At the PBEsol level, a substitutional zirconium atom in rhombohedral antimony (R3̄m) (1 in 54) shows a substitution energy of 0.33 eV.
At the SOGGA level, Ta5WRu4 (P4/mmm) shows a density of states within about 0.2 eV of the Fermi level of 1.016 states/eV per atom.
At the r²SCAN level, Zn₃La₂Ba (110) (P4/mmm) (5.3 Å film) shows a computed band gap of 0.00 eV.
At the BEEF-vdW level, the (110) surface of Mn2FeGa (F-43m) (8.0 Å film) (remark: doubtful) shows a net magnetic moment of 1.05 μB per atom.